DFT results

| Crystal | Case | Functional | Remark | Result |
|---|---|---|---|---|
| bare W(110) | reaction C6H5S* + H2O → PhSH + OH* at a full inhibitor layer of benzenethiol (bound by PhSH → C6H5S* + ½ H2; 2.0 per nm²), 1.48 nm² cell | rev-vdW-DF2//r²SCAN+rVV10 | r2SCAN+rVV10 missed its lab check on layers' densities and losses | transition-state energy relative to the adsorbed state 0.96 eV; E_TS − E(separated reactants) 0.69 eV; adsorbed-product state energy with respect to the isolated reactants 0.49 eV; energy of the separated products relative to the separated reactants 3.30 eV; reaction energy including product desorption, relative to the separated reactants, with the surface annealed 3.10 eV; desorption energy of the gaseous by-product 2.81 eV |
| amorphous WO3 with 4.1 OH per nm² (a model of tungsten's native oxide), carrying the product of Ru(PhEt)(Et-chd) → Ru(PhEt)* + Et-chd | reaction Ru(PhEt)* + H2 → Ru(H2)* + PhEt, A = 1.46 nm² per cell | rev-vdW-DF2//r²SCAN+rVV10 | not checked against measurements; a lower path may exist; a spin crossing wasn't calculated; its electronic state is in doubt; one patch of a glass that a learned potential made; the precursor's own reaction is doubtful; the products lie above the transition state; the saddle covers only an earlier part of the step | transition-state energy relative to the adsorbed state 0.47 eV; E_TS − E(separated reactants) 0.36 eV |
| bare Ru(0001) | reaction C2H5S* → C2H4 + SH* at a full inhibitor layer of diethyl disulfide (bound by Et2S2 → 2 C2H5S*; 2.5 per nm²), 1.57 nm² cell | optB88-vdW//r²SCAN+rVV10 | r2SCAN+rVV10 missed its lab check on layers' densities and losses; a higher saddle may lie on the way; the saddle may be that of another motion | barrier height 1.49 eV |
| methylated amorphous SiO2 (a model of SiOCH), with 2.8 Si-CH3 and 1.4 OH per nm², carrying the product of O-H* + Mo(MeCp)(CO)2(NO) → O-Mo(CO)2(NO)* + MeCpH | reaction Mo(CO)2(NO)* + H2 → Mo(CO)(NO)(H2)* + CO, A = 1.45 nm² per cell | ωB97M-V//r²SCAN+rVV10 | not checked against measurements; a lower path may exist; one patch of a glass that a learned potential made; the slab may have a lower form | transition-state energy relative to the adsorbed state 1.55 eV; E_TS − E(separated reactants) 1.49 eV |
| hydroxylated rutile SnO2(110), with 4.7 terminal OH and 4.7 bridging OH per nm² | reaction O-H* + MoO2Cl2 → O-MoO2Cl* + HCl, 1.29 nm² cell | r²SCAN+rVV10 | this method missed its lab check on barriers; sensitive to the slab's thickness | transition-state energy relative to the adsorbed state 0.72 eV; E_TS − E(separated reactants) -0.32 eV |
| clean TiN(100) surface | reaction Ru(EtCp)(NC4H4) → C11H12NRu* + H* (by C-H scission, on the surface's metal atoms; Ru(EtCp)(NC4H4) = (ethylcyclopentadienyl)(pyrrolyl)ruthenium), A = 1.16 nm² per cell | RPBE//r²SCAN+rVV10 | r2SCAN+rVV10 missed its lab check on barriers; a lower, reacted state exists; a structure isn't fully relaxed | transition-state energy relative to the adsorbed state 1.78 eV |
| amorphous HfO2 surface with 6.7 F atoms per nm² | reaction F* + HfCl4 → Cl* + HfFCl3, A = 1.19 nm² per cell | optB88-vdW//r²SCAN+rVV10 | r2SCAN+rVV10 missed its lab check on barriers; includes a rearrangement of the surface; one patch of a glass that a learned potential made; the saddle may be that of another motion; the slab has a lower form | transition-state energy relative to the adsorbed state 0.60 eV |
| hydrogen-terminated silicon (110) surface with one H atom on each topmost Si | reaction Si-H* + Si3H8 → Si-SiH3* + SiH3(SiH3), A = 1.25 nm² per cell | r²SCAN+rVV10 | this method missed its lab check on barriers | transition-state energy relative to the adsorbed state 2.35 eV; E_TS − E(separated reactants) 2.02 eV |
| β-Si3N4(0001) covered with Cl (6.0 nm⁻²) and NH (6.0 nm⁻²) | reaction Cl* + Hf(NEtMe)4 → NEtMe* + HfCl(NEtMe)3 (Hf(NEtMe)4 = tetrakis(ethylmethylamido)hafnium), A = 1.50 nm² per cell | ωB97M-V//r²SCAN+rVV10 | r2SCAN+rVV10 missed its lab check on barriers | transition-state energy relative to the adsorbed state 2.36 eV; E_TS − E(separated reactants) 1.58 eV |
| wurtzite CoO(0001) with 5.7 bridging OH per nm² (a model of cobalt's native oxide), carrying the product of Ru(dmbd)(CO)3 → Ru(dmbd)(CO)2* + CO | reaction Ru(dmbd)(CO)2* + H2 → RuH(CO)2(dmbd·H)*, 1.40 nm² cell | r²SCAN+rVV10 | not checked against measurements | transition-state energy relative to the adsorbed state 1.42 eV; E_TS − E(separated reactants) 1.31 eV; reaction energy from the separated reactants to the adsorbed products, with the surface annealed -0.24 eV |
| Ge(100)-(2×1), with one H on each dimer atom | reaction Ge-H* + MoO2Cl2 → Ge-MoO2Cl* + HCl, 1.28 nm² cell | r²SCAN+rVV10 | this method missed its lab check on barriers | transition-state energy relative to the adsorbed state 1.11 eV; E_TS − E(separated reactants) 0.64 eV |
| 2×1 reconstruction of the Si0.5Ge0.5 (100) surface terminated with one chlorine per dimerized atom | reaction Cl* + SiH3Cl → H* + SiH2Cl2, A = 1.22 nm² per cell | r²SCAN+rVV10 | this method missed its lab check on barriers; one random arrangement of the alloy | transition-state energy relative to the adsorbed state 1.40 eV; E_TS − E(separated reactants) 1.20 eV |